Calculated properties

α-cristobalite SiO2(101) surface with 4.9 single silanol groups/nm², reaction O-Zr(C5H5)(OH)2* + H2O → O-Zr(OH)3* + CpH (co-reactant's ligand exchange; following O-H* + ZrCp(NMe2)3 → O-Zr(C5H5)(NMe2)2* + HNMe2 and then O-Zr(C5H5)(NMe2)2* + H2O → O-Zr(C5H5)(NMe2)(OH)* + HNMe2 and then O-Zr(C5H5)(NMe2)(OH)* + H2O → O-Zr(C5H5)(OH)2* + HNMe2; the grafted Zr is bonded to one O of the surface), simulation cell of area 1.63 nm² by r²SCAN+rVV10 -> calculated E_gap (thin slab, incl. surface states, before reaction) 4.91 eV, calculated band gap Eg of the thin slab with surface states at the transition-state geometry 4.17 eV